DFT results

Ge3Si3N8 (space group P-6) by r2SCAN meta-GGA (remark: without LO-TO splitting) → highest Γ-point phonon frequency 1003 1/cm